Simulation summary

Compound; Symmetry; Functional; Bulk modulus [GPa]; expt.
tetragonal AgCu2AuSn2; I4mm, No. 107; PET-OMAD-S (machine-learned potential); 96; -
monoclinic In2Al2AsSb3; Pm, No. 6; DFT-PBEsol; 49; -
trigonal TaSiC2; P3m1, No. 156; PET-OMat-S (machine-learned potential); 189; -
rock-salt BaO; Fm-3m; MACE-MPA-0 (machine-learned potential); 64; bulk modulus 66.2 GPa (halite, 298 K, isothermal, K' fixed at 5.7)
Mg4Zn3O7; C2/m; rigid-ion Morse (force field); 177; -
orthorhombic Ta2NbGe6; C222, No. 21; PET-OMAD-S (machine-learned potential); 155; -
monoclinic Hf4Zr6AlVN12; C2, No. 5; SevenNet-0 (machine-learned potential); 258; -
GeSi3; P3m1; MACE-MPA-0 (machine-learned potential); 81; -